Calculated properties

PBE+D3 gives a 2D sheet of chloromagnesite (magnesium chloride) (3 layers) a cleavage energy of 0.19 J/m². DFT-r2SCAN gives P substituting for Te (3-fold site) in Sb4Se3Te3 (space group P-1) (1 in 9) a calculated gap between filled and empty levels of 0.000 eV. SevenNet-l3i5 (machine-learned potential) gives the neutral Ti vacancy (V_Ti) (15-fold site) in Mn5Si3-type pentatitanium trisilicide (32-atom cell, Si-rich) a formation energy of 2.03 eV. DFT-PBEsol gives a substitutional Cd impurity at the In site (Cd_In) in rhombohedral scandium indium gallium oxide Sc₂InGaO₆ (space group R3, No. 146) (1 in 4) a substitution energy of 2.97 eV.